We ran mBEEF on CSe2 [Pna21] (remark: doubtful: it includes the strain energy of another functional's geometry) and found that its energy per atom referenced to the Pnma structure is 0.16 meV atom⁻¹.
When CsPbBr₃ (cesium lead bromide) [R3̄c] is calculated with r2SCAN-L, the energy per atom referenced to the Pnma structure is 15.85 meV atom⁻¹.